{"formula": "Cs₂ThBr₆ (cesium thorium bromide)", "sg": "Fm-3m", "xc": "r²SCAN+rVV10", "mean Bader charge (Cs) [e]": 0.87, "mean Bader charge (Th) [e]": 2.43, "mean Bader charge (Br) [e]": -0.69}
{"formula": "K₃Sc(BO₃)₂", "sg": "P-3m1", "xc": "hybrid DFT (HSE06)", "calculated least direct gap [eV]": 4.51, "calculated band gap with spin-orbit coupling [eV]": 4.51}